Relaxed structures from a DFT study of the reaction O-AlMeCl* + H2O → O-AlCl(OH)* + CH4 (co-reactant's ligand exchange; following O-H* + AlMe2Cl → O-AlMeCl* + CH4; the grafted Al is bonded to two O and one OH of the surface) on hydroxylated monoclinic ZrO2(001), with 7.5 bridging OH per nm²

They can include metastable forms, forms that only their symmetry keeps from distorting, and reference structures, such as a clean host or a free molecule. Many lattices were held, and may come from another functional. Learned potentials proposed many of the starting structures, and made any amorphous part.

A slab (1 Al, 1 Cl, 16 H, 73 O and 32 Zr atoms), relaxed in r2SCAN+rVV10 with the first 36 atoms held:
123
Lattice="10.2553 0 0 0 10.4642 0 0 0 27.5" pbc="T T F"
H 3.344 1.965 6.001
H 8.471 1.965 6.001
H 3.344 7.197 6
H 8.47 7.197 6.002
O 3.894 1.322 6.456
O 9.021 1.323 6.457
O 3.894 6.554 6.456
O 9.021 6.554 6.456
H 0.603 0.282 6.557
H 5.73 0.278 6.562
H 0.602 5.511 6.561
H 5.73 5.51 6.561
O 4.349 3.903 6.783
O 9.478 3.904 6.783
O 4.349 9.136 6.783
O 9.477 9.136 6.783
O 1.222 0.825 7.076
O 6.349 0.824 7.078
O 1.222 6.057 7.077
O 6.349 6.056 7.077
Zr 3.026 5.014 7.702
Zr 8.153 5.014 7.702
Zr 3.026 10.246 7.702
Zr 8.154 10.246 7.702
Zr 5.121 2.435 7.93
Zr 10.249 2.435 7.93
Zr 5.122 7.667 7.93
Zr 10.249 7.667 7.93
O 1.74 3.493 8.247
O 6.868 3.492 8.246
O 1.74 8.725 8.247
O 6.868 8.724 8.246
O 3.649 1.244 9.036
O 8.777 1.244 9.037
O 3.649 6.476 9.036
O 8.777 6.476 9.036
O 4.071 3.925 9.345
O 9.196 3.922 9.342
O 4.068 9.157 9.337
O 9.2 9.156 9.334
O 0.868 1.632 9.835
O 5.988 1.644 9.842
O 0.868 6.861 9.828
O 5.989 6.873 9.851
Zr 2.502 2.796 10.241
Zr 7.622 2.805 10.246
Zr 2.497 8.029 10.235
Zr 7.63 8.033 10.239
Zr 4.761 0.225 10.673
Zr 9.888 0.224 10.673
Zr 4.772 5.452 10.688
Zr 9.891 5.455 10.669
O 1.313 4.271 11
O 6.45 4.286 11.011
O 1.303 9.501 11.004
O 6.441 9.515 10.988
O 3.191 1.338 11.628
O 8.316 1.341 11.631
O 3.195 6.574 11.632
O 8.321 6.565 11.63
O 3.662 3.879 11.94
O 8.793 3.885 11.94
O 3.655 9.122 11.917
O 8.788 9.11 11.91
O 0.432 6.18 12.524
O 0.407 0.944 12.552
O 5.538 0.93 12.558
O 5.527 6.15 12.592
Zr 2.09 4.989 12.873
Zr 7.241 4.999 12.917
Zr 2.088 10.232 12.878
Zr 7.228 10.223 12.869
Zr 4.362 2.41 13.325
Zr 9.464 2.424 13.318
Zr 9.47 7.63 13.303
Zr 4.339 7.671 13.296
O 0.877 3.565 13.701
O 6.022 3.552 13.703
O 0.859 8.809 13.723
O 5.998 8.789 13.675
O 2.778 1.283 14.221
O 7.896 1.296 14.226
O 2.763 6.523 14.237
O 7.914 6.542 14.228
O 3.225 3.965 14.537
O 3.196 9.206 14.504
O 8.338 9.213 14.483
O 8.37 3.993 14.558
O 10.251 6.923 15.23
O 5.095 1.749 15.323
O 10.217 1.71 15.292
O 5.029 7.027 15.31
Zr 1.648 2.802 15.619
Zr 6.879 2.77 15.626
Zr 1.691 8.01 15.582
Zr 6.841 8.006 15.599
Zr 3.889 5.436 15.788
Zr 3.793 0.237 15.864
Zr 8.932 0.185 15.857
Zr 8.974 5.459 16.005
O 5.637 4.432 16.389
O 0.516 9.635 16.405
O 5.618 9.658 16.426
O 0.538 4.331 16.516
O 7.389 6.447 16.71
O 7.6 1.271 16.79
O 2.525 1.407 16.808
H 6.278 5.096 16.763
O 2.448 6.432 16.846
H 6.246 10.242 16.894
O 8.108 9.042 17.04
H 1.098 10.086 17.04
O 8.058 3.851 17.119
O 2.924 9.086 17.055
O 2.946 4.002 17.172
H 8.645 8.427 17.56
H 3.439 8.519 17.636
H 8.556 3.25 17.68
H 3.388 3.312 17.678
Al 1.515 5.176 17.794
Cl 9.978 6.582 18.255
O 1.676 4.813 19.464
H 2.354 4.232 19.805

A slab (1 Al, 1 Cl, 16 H, 73 O and 32 Zr atoms), relaxed in r2SCAN+rVV10 with the first 36 atoms held:
123
Lattice="10.2553 0 0 0 10.4642 0 0 0 27.5" pbc="T T F"
H 3.344 1.965 6.001
H 8.471 1.965 6.001
H 3.344 7.197 6
H 8.47 7.197 6.002
O 3.894 1.322 6.456
O 9.021 1.323 6.457
O 3.894 6.554 6.456
O 9.021 6.554 6.456
H 0.603 0.282 6.557
H 5.73 0.278 6.562
H 0.602 5.511 6.561
H 5.73 5.51 6.561
O 4.349 3.903 6.783
O 9.478 3.904 6.783
O 4.349 9.136 6.783
O 9.477 9.136 6.783
O 1.222 0.825 7.076
O 6.349 0.824 7.078
O 1.222 6.057 7.077
O 6.349 6.056 7.077
Zr 3.026 5.014 7.702
Zr 8.153 5.014 7.702
Zr 3.026 10.246 7.702
Zr 8.154 10.246 7.702
Zr 5.121 2.435 7.93
Zr 10.249 2.435 7.93
Zr 5.122 7.667 7.93
Zr 10.249 7.667 7.93
O 1.74 3.493 8.247
O 6.868 3.492 8.246
O 1.74 8.725 8.247
O 6.868 8.724 8.246
O 3.649 1.244 9.036
O 8.777 1.244 9.037
O 3.649 6.476 9.036
O 8.777 6.476 9.036
O 4.071 3.926 9.345
O 9.196 3.923 9.342
O 4.069 9.157 9.337
O 9.2 9.156 9.334
O 0.867 1.634 9.836
O 5.988 1.644 9.842
O 0.866 6.863 9.831
O 5.988 6.873 9.851
Zr 2.501 2.797 10.241
Zr 7.622 2.805 10.245
Zr 2.497 8.03 10.235
Zr 7.63 8.033 10.239
Zr 4.761 0.225 10.672
Zr 9.888 0.225 10.674
Zr 4.771 5.453 10.688
Zr 9.891 5.455 10.671
O 1.314 4.274 11.001
O 6.449 4.286 11.01
O 1.305 9.504 11.002
O 6.441 9.516 10.989
O 3.191 1.338 11.628
O 8.315 1.341 11.631
O 3.194 6.575 11.633
O 8.321 6.566 11.63
O 3.661 3.88 11.941
O 8.793 3.886 11.94
O 3.656 9.122 11.916
O 8.788 9.11 11.911
O 0.428 6.176 12.532
O 0.406 0.942 12.553
O 5.537 0.931 12.558
O 5.527 6.152 12.591
Zr 2.089 4.989 12.876
Zr 7.241 4.999 12.915
Zr 2.09 10.235 12.876
Zr 7.226 10.224 12.87
Zr 4.363 2.413 13.324
Zr 9.465 2.424 13.319
Zr 9.469 7.634 13.304
Zr 4.339 7.671 13.297
O 0.881 3.559 13.699
O 6.023 3.554 13.703
O 0.863 8.806 13.719
O 5.998 8.789 13.676
O 2.78 1.288 14.22
O 7.893 1.298 14.226
O 2.763 6.525 14.238
O 7.916 6.54 14.228
O 3.226 3.968 14.538
O 3.198 9.212 14.501
O 8.338 9.213 14.483
O 8.369 3.994 14.557
O 10.244 6.939 15.249
O 10.215 1.712 15.292
O 5.092 1.753 15.326
O 5.03 7.028 15.312
Zr 1.657 2.791 15.623
Zr 6.875 2.774 15.629
Zr 1.692 8.02 15.582
Zr 6.843 8.006 15.6
Zr 3.888 5.437 15.791
Zr 3.797 0.235 15.864
Zr 8.93 0.188 15.856
Zr 8.973 5.455 15.995
O 5.64 4.441 16.388
O 0.519 9.646 16.408
O 5.626 9.659 16.428
O 0.532 4.336 16.5
O 7.399 6.452 16.713
O 7.603 1.278 16.793
O 2.494 1.37 16.798
H 6.28 5.102 16.765
O 2.443 6.443 16.843
H 6.253 10.242 16.899
O 8.114 9.044 17.041
O 2.937 9.079 17.05
H 1.117 10.152 16.986
O 8.056 3.855 17.122
O 2.931 3.994 17.159
H 8.653 8.431 17.561
H 3.46 8.502 17.614
H 8.563 3.237 17.657
H 3.337 3.43 17.827
Al 1.522 5.169 17.768
Cl 9.978 6.559 18.301
O 1.853 4.675 19.383
H 1.328 5.021 20.104

A slab (1 Al, 1 Cl, 16 H, 73 O and 32 Zr atoms), relaxed in r2SCAN+rVV10 with the first 36 atoms held:
123
Lattice="10.2553 0 0 0 10.4642 0 0 0 27.5" pbc="T T F"
H 3.344 1.965 6.001
H 8.471 1.965 6.001
H 3.344 7.197 6
H 8.47 7.197 6.002
O 3.894 1.322 6.456
O 9.021 1.323 6.457
O 3.894 6.554 6.456
O 9.021 6.554 6.456
H 0.603 0.282 6.557
H 5.73 0.278 6.562
H 0.602 5.511 6.561
H 5.73 5.51 6.561
O 4.349 3.903 6.783
O 9.478 3.904 6.783
O 4.349 9.136 6.783
O 9.477 9.136 6.783
O 1.222 0.825 7.076
O 6.349 0.824 7.078
O 1.222 6.057 7.077
O 6.349 6.056 7.077
Zr 3.026 5.014 7.702
Zr 8.153 5.014 7.702
Zr 3.026 10.246 7.702
Zr 8.154 10.246 7.702
Zr 5.121 2.435 7.93
Zr 10.249 2.435 7.93
Zr 5.122 7.667 7.93
Zr 10.249 7.667 7.93
O 1.74 3.493 8.247
O 6.868 3.492 8.246
O 1.74 8.725 8.247
O 6.868 8.724 8.246
O 3.649 1.244 9.036
O 8.777 1.244 9.037
O 3.649 6.476 9.036
O 8.777 6.476 9.036
O 4.073 3.926 9.345
O 9.195 3.924 9.341
O 4.07 9.156 9.335
O 9.198 9.155 9.334
O 0.866 1.637 9.836
O 5.99 1.641 9.84
O 0.864 6.868 9.833
O 5.99 6.87 9.85
Zr 2.501 2.798 10.24
Zr 7.623 2.806 10.245
Zr 2.5 8.028 10.234
Zr 7.631 8.032 10.24
Zr 4.763 0.224 10.669
Zr 9.888 0.224 10.672
Zr 4.773 5.453 10.69
Zr 9.891 5.455 10.671
O 1.323 4.288 10.987
O 6.447 4.282 11.015
O 1.31 9.506 10.993
O 6.438 9.51 10.992
O 3.195 1.337 11.623
O 8.314 1.341 11.631
O 3.195 6.573 11.635
O 8.319 6.566 11.637
O 3.663 3.879 11.942
O 8.795 3.886 11.936
O 3.659 9.116 11.914
O 8.786 9.11 11.913
O 0.407 0.936 12.541
O 0.425 6.171 12.537
O 5.54 0.932 12.554
O 5.53 6.153 12.595
Zr 2.089 4.987 12.874
Zr 7.245 4.997 12.92
Zr 2.093 10.237 12.866
Zr 7.224 10.219 12.872
Zr 4.37 2.414 13.318
Zr 9.463 2.418 13.312
Zr 9.463 7.631 13.309
Zr 4.338 7.667 13.301
O 0.905 3.525 13.656
O 6.023 3.557 13.706
O 0.856 8.818 13.709
O 5.989 8.792 13.69
O 2.795 1.283 14.212
O 7.89 1.291 14.225
O 2.76 6.524 14.243
O 7.902 6.538 14.246
O 3.196 9.215 14.494
O 8.33 9.206 14.49
O 3.235 3.97 14.551
O 8.373 3.981 14.553
O 10.237 6.958 15.234
O 5.105 1.748 15.317
O 10.233 1.678 15.263
O 5.019 7.025 15.336
Zr 1.67 2.767 15.591
Zr 6.877 2.782 15.624
Zr 1.684 8.039 15.566
Zr 6.836 8.004 15.616
Zr 3.853 5.447 15.815
Zr 3.816 0.232 15.859
Zr 8.931 0.19 15.851
Zr 8.971 5.475 16.009
O 0.52 4.285 16.381
O 5.611 4.437 16.399
O 0.51 9.636 16.434
O 5.641 9.663 16.445
O 7.616 1.289 16.791
O 2.522 1.372 16.795
H 6.247 5.081 16.8
O 2.379 6.463 16.841
O 7.412 6.478 16.762
H 6.265 10.251 16.915
O 2.946 9.081 17.036
H 1.12 10.154 16.989
O 8.039 3.869 17.135
O 8.124 9.051 17.057
O 2.858 4.034 17.197
H 8.702 8.416 17.497
H 8.548 3.221 17.632
H 3.435 8.51 17.634
Al 1.352 5.222 17.682
H 3.273 3.447 17.839
O 10.054 6.219 17.82
H 9.619 6.2 18.678
Cl 1.549 4.749 19.775

A slab (1 Al, 1 Cl, 16 H, 73 O and 32 Zr atoms), relaxed in r2SCAN+rVV10 with the first 36 atoms held:
123
Lattice="10.2553 0 0 0 10.4642 0 0 0 27.5" pbc="T T F"
H 3.344 1.965 6.001
H 8.471 1.965 6.001
H 3.344 7.197 6
H 8.47 7.197 6.002
O 3.894 1.322 6.456
O 9.021 1.323 6.457
O 3.894 6.554 6.456
O 9.021 6.554 6.456
H 0.603 0.282 6.557
H 5.73 0.278 6.562
H 0.602 5.511 6.561
H 5.73 5.51 6.561
O 4.349 3.903 6.783
O 9.478 3.904 6.783
O 4.349 9.136 6.783
O 9.477 9.136 6.783
O 1.222 0.825 7.076
O 6.349 0.824 7.078
O 1.222 6.057 7.077
O 6.349 6.056 7.077
Zr 3.026 5.014 7.702
Zr 8.153 5.014 7.702
Zr 3.026 10.246 7.702
Zr 8.154 10.246 7.702
Zr 5.121 2.435 7.93
Zr 10.249 2.435 7.93
Zr 5.122 7.667 7.93
Zr 10.249 7.667 7.93
O 1.74 3.493 8.247
O 6.868 3.492 8.246
O 1.74 8.725 8.247
O 6.868 8.724 8.246
O 3.649 1.244 9.036
O 8.777 1.244 9.037
O 3.649 6.476 9.036
O 8.777 6.476 9.036
O 4.071 3.926 9.345
O 9.196 3.923 9.342
O 4.069 9.157 9.336
O 9.2 9.156 9.334
O 0.867 1.633 9.837
O 5.988 1.644 9.843
O 0.866 6.863 9.831
O 5.988 6.873 9.851
Zr 2.501 2.796 10.241
Zr 7.623 2.805 10.246
Zr 2.498 8.029 10.235
Zr 7.63 8.033 10.239
Zr 4.761 0.224 10.672
Zr 9.888 0.224 10.673
Zr 4.771 5.452 10.688
Zr 9.891 5.455 10.671
O 1.314 4.273 10.999
O 6.449 4.286 11.009
O 1.306 9.504 11.001
O 6.442 9.515 10.988
O 3.191 1.337 11.627
O 8.315 1.339 11.631
O 3.194 6.574 11.633
O 8.32 6.565 11.63
O 3.661 3.878 11.939
O 8.793 3.884 11.939
O 3.656 9.12 11.914
O 8.788 9.108 11.911
O 0.427 6.174 12.533
O 0.406 0.94 12.552
O 5.536 0.928 12.558
O 5.526 6.149 12.592
Zr 2.089 4.987 12.875
Zr 7.241 4.998 12.914
Zr 2.089 10.233 12.874
Zr 7.227 10.222 12.869
Zr 4.363 2.411 13.322
Zr 9.464 2.421 13.319
Zr 9.469 7.632 13.305
Zr 4.338 7.669 13.296
O 0.881 3.556 13.696
O 6.023 3.55 13.701
O 0.863 8.804 13.717
O 5.998 8.786 13.675
O 2.78 1.286 14.218
O 7.893 1.295 14.227
O 2.762 6.524 14.237
O 7.915 6.538 14.228
O 3.226 3.966 14.535
O 3.198 9.21 14.498
O 8.337 9.211 14.483
O 8.369 3.991 14.556
O 10.214 1.708 15.29
O 5.091 1.751 15.325
O 10.242 6.938 15.251
O 5.029 7.026 15.312
Zr 1.657 2.785 15.619
Zr 6.875 2.77 15.627
Zr 1.692 8.017 15.581
Zr 6.842 8.003 15.599
Zr 3.887 5.435 15.789
Zr 3.798 0.232 15.861
Zr 8.93 0.184 15.857
Zr 8.972 5.452 15.995
O 5.639 4.439 16.384
O 0.52 9.644 16.408
O 5.627 9.657 16.426
O 0.531 4.331 16.495
O 7.396 6.447 16.712
O 7.602 1.274 16.792
O 2.492 1.364 16.795
H 6.279 5.101 16.76
O 2.44 6.438 16.841
H 6.253 10.243 16.897
O 8.114 9.039 17.04
O 2.94 9.075 17.045
H 1.119 10.158 16.978
O 8.055 3.852 17.121
O 2.93 3.988 17.154
H 8.651 8.425 17.562
H 3.458 8.5 17.615
H 8.561 3.235 17.656
H 3.337 3.426 17.824
Al 1.52 5.162 17.765
Cl 9.973 6.548 18.3
O 1.851 4.666 19.379
H 1.326 5.011 20.101
